Simulation summary

When the gas-phase dissociative electron attachment e⁻ + Si(nPr)Cl3 → SiCl3 + nPr⁻ is calculated with B2GP-PLYP-D3(BJ)//ωB97X-D3(BJ) (remark: not checked against measurements), the 0 K thermochemical limit for the reaction is 3.97 eV.